DFT results

Formula  Case  Functional  Remark  Mass-weighted displacement ΔQ between the charge states (-2/-3) [amu^½ Å]  Largest displacement of an atom between the charge states (-2/-3) [Å]
monoclinic HfO2  H at an interstitial site neighboring Sr replacing Hf, net spin moment: 1 μB for charge -2, 0 μB for charge -3  r2SCAN meta-GGA  one charge is never the lowest (negative U); the pair isn't bound at some charges  5.03  0.67